Calculated properties

Task: estimate the GGA-PBE result for the Sr-Ag-Bi compound SrAgBi (#194).
Answer: energy of formation -0.62 eV per atom

Q: What does r²SCAN+rVV10 give for calcium gold antimonide (Ca2AuSb) (#225)?
A: The energy of formation is -1.01 eV per atom.